Computed values

With rMS-RPBEl, we obtain for a neutral vacancy on the vanadium sublattice (v$_\text{V}$) (site 1 of 4) in V$_{15}$Pt (Pm-3m, No. 221) (cell size N$_{atoms}$ = 32) a N(E) within ~0.4 eV of E$_{F}$ of 1.228 states/eV per atom. Calculations on Y$_{7}$In$_{2}$Se$_{3}$ (C2/m, No. 12) with r2SCAN yield a N(E) within ~0.4 eV of E$_{F}$ of 0.758 states/eV per atom. Calculations on a carbon substitutional on nitrogen (C$_\text{N}$) (next to 3 Hf and 3 Sc) in Sc$_{2}$HfN$_{3}$ (P-3m1, No. 164) (on 1 of 12 sublattice sites) with HSEsol yield a N(E) within ~0.4 eV of E$_{F}$ of 0.127 states/eV per atom. Calculations on a neutral Sn vacancy in ZrRuFeSn (F-43m) (32-atom cell) with PBEsol yield a N(E) within ~0.4 eV of E$_{F}$ of 0.986 states/eV per atom, a spin polarization around the Fermi energy of -23.10 %, a total spin moment per cell of 2.097 μB and a largest on-site spin moment of 0.667 μB. With r2SCAN, we obtain for a silver substitutional on titanium (Ag$_\text{Ti}$) in Hf$_{3}$Ti$_{2}$C$_{5}$ (C2/m, No. 12) (on 1 of 6 sublattice sites) a N(E) within ~0.4 eV of E$_{F}$ of 0.226 states/eV per atom. With r2SCAN+rVV10, we obtain for Ru$_{2}$RhCo$_{3}$Al$_{6}$ (P1, No. 1) (remark: doubtful: a missing or small moment may come from starting with too little spin, or none) a N(E) within ~0.4 eV of E$_{F}$ of 0.328 states/eV per atom. With AM05, we obtain for Rh7Ni (Fm-3m) a N(E) within ~0.4 eV of E$_{F}$ of 1.476 states/eV per atom, a spin polarization around the Fermi energy of -2.02 % and a largest on-site spin moment of 0.774 μB. Calculations on an aluminum substitutional on chromium (Al$_\text{Cr}$) in NbWCrN$_{3}$ (Cm, No. 8) (on 1 of 4 sublattice sites) with HSE06 (remark: doubtful: this method may have relaxed the cell to another structure than the given one) yield a N(E) within ~0.4 eV of E$_{F}$ of 0.101 states/eV per atom, a spin polarization around the Fermi energy of -7.80 %, a total spin moment per cell of 3.97 μB and a largest on-site spin moment of 3.130 μB. Calculations on Zr$_{6}$IrCu$_{5}$ (Cmmm, No. 65) with PBEsol yield a N(E) within ~0.4 eV of E$_{F}$ of 0.891 states/eV per atom. Calculations on a neutral Ta-on-Ir antisite (next to 12 Ir) in TaIr7 (Fm-3m) (32-atom cell) with r2SCAN yield a N(E) within ~0.4 eV of E$_{F}$ of 0.711 states/eV per atom. With HSE06, we obtain for YAu2Ga2 (I4/mmm) a N(E) within ~0.4 eV of E$_{F}$ of 0.396 states/eV per atom. Calculations on a lanthanum substitutional on strontium (La$_\text{Sr}$) in Sr$_{2}$Au$_{4}$Ge$_{3}$Sb (C222, No. 21) (on 1 of 6 sublattice sites) with PBEsol yield a N(E) within ~0.4 eV of E$_{F}$ of 0.370 states/eV per atom. With PBEsol, we obtain for LaIrRhSnP (P4/nmm, No. 129) a N(E) within ~0.4 eV of E$_{F}$ of 0.466 states/eV per atom. With HSE06, we obtain for an indium substitutional on germanium (In$_\text{Ge}$) (next to 2 Ir and 2 Ni) in La$_{2}$Ni$_{3}$IrGe$_{4}$ (Cmm2, No. 35) (on 1 of 12 sublattice sites) a N(E) within ~0.4 eV of E$_{F}$ of 0.446 states/eV per atom. With r2SCAN, we obtain for Y$_{8}$Au$_{4}$MgInGa$_{2}$ (P2/m, No. 10) a N(E) within ~0.4 eV of E$_{F}$ of 0.668 states/eV per atom. With LDA, we obtain for Nb2Ni3Si (P63/mmc) a N(E) within ~0.4 eV of E$_{F}$ of 1.281 states/eV per atom. With r2SCAN+SOC, we obtain for an ytterbium substitutional on scandium (Yb$_\text{Sc}$) in Sc$_{2}$IrO$_{6}$ (P4$_{2}$/mnm, No. 136) (on 1 of 8 sublattice sites) a N(E) within ~0.4 eV of E$_{F}$ of 0.657 states/eV per atom. Calculations on a neutral gold-on-tin antisite defect (Au$_\text{Sn}$) in Au$_{2}$CuSnTe$_{4}$ (I-42m, No. 121) (cell size N$_{atoms}$ = 32) with r2SCAN yield a N(E) within ~0.4 eV of E$_{F}$ of 0.459 states/eV per atom. Calculations on Ta$_{3}$Nb$_{3}$W$_{4}$Mo$_{2}$ (I4/mmm, No. 139) with LAK yield a N(E) within ~0.4 eV of E$_{F}$ of 0.743 states/eV per atom. Calculations on Ba$_{2}$Au$_{5}$Ge$_{3}$ (P-4m2, No. 115) with HSE12s yield a N(E) within ~0.4 eV of E$_{F}$ of 0.292 states/eV per atom. With HSE06, we obtain for a manganese substitutional on molybdenum (Mn$_\text{Mo}$) in ZrMoZn$_{4}$ (F-43m, No. 216) (on 1 of 4 sublattice sites) a N(E) within ~0.4 eV of E$_{F}$ of 0.321 states/eV per atom, a spin polarization around the Fermi energy of -15.46 % and a largest on-site spin moment of 4.519 μB. Calculations on Ti$_{2}$Co$_{2}$Cu (P4/mbm, No. 127) with HSEsol yield a N(E) within ~0.4 eV of E$_{F}$ of 0.447 states/eV per atom. Calculations on a lead substitutional on germanium (Pb$_\text{Ge}$) (site 2 of 3) in Ca$_{2}$Pt$_{3}$NiGe$_{4}$ (C222, No. 21) (on 1 of 12 sublattice sites) with r2SCAN yield a N(E) within ~0.4 eV of E$_{F}$ of 0.491 states/eV per atom. With r2SCAN, we obtain for an iridium substitutional on cobalt (Ir$_\text{Co}$) in FeCoNi$_{2}$B$_{2}$ (Cm, No. 8) (on 1 of 6 sublattice sites) a N(E) within ~0.4 eV of E$_{F}$ of 0.641 states/eV per atom, a spin polarization around the Fermi energy of -55.26 % and a largest on-site spin moment of 2.774 μB. Calculations on a carbon substitutional on phosphorus (C$_\text{P}$) (5-fold site) in β-tungsten diphosphide (doped with 12.5% carbon) with MVS yield a N(E) within ~0.4 eV of E$_{F}$ of 0.228 states/eV per atom. With PBEsol, we obtain for In substituting for Ge (site 5 of 8) in Sn3Ge8Si (Pmm2) (1 in 16) a N(E) within ~0.4 eV of E$_{F}$ of 0.139 states/eV per atom. With r2SCAN, we obtain for SnPt$_{11}$Al$_{4}$ (Pm, No. 6) (widely separated impurity pair) a N(E) within ~0.4 eV of E$_{F}$ of 0.231 states/eV per atom. With r2SCAN, we obtain for a neutral platinum-on-zirconium antisite defect (Pt$_\text{Zr}$) in Zr$_{3}$Ti$_{2}$Pt$_{3}$ (P6$_{3}$/mcm, No. 193) (cell size N$_{atoms}$ = 32) a N(E) within ~0.4 eV of E$_{F}$ of 0.909 states/eV per atom. With r2SCAN+rVV10, we obtain for a neutral vacancy on the nickel sublattice (V$_\text{Ni}$) (6-fold site) in AgNi$_{5}$Te$_{8}$ (I-4m2, No. 119) (cell size N$_{atoms}$ = 28) a N(E) within ~0.4 eV of E$_{F}$ of 0.633 states/eV per atom. With r2SCAN, we obtain for a neutral Ru-on-Zr antisite (7-fold site) in Zr5RuSb3 (P63/mcm) (36-atom cell) a N(E) within ~0.4 eV of E$_{F}$ of 0.614 states/eV per atom. With HSE06, we obtain for a magnesium substitutional on tin (Mg$_\text{Sn}$) in Pt$_{2}$Zn$_{3}$Sn$_{2}$ (P6$_{3}$/mmc, No. 194) (on 1 of 12 sublattice sites) a N(E) within ~0.4 eV of E$_{F}$ of 0.251 states/eV per atom. With vdW-DF3-opt1, we obtain for Hf$_{6}$CoSe$_{2}$ (P31m, No. 157) a N(E) within ~0.4 eV of E$_{F}$ of 0.625 states/eV per atom.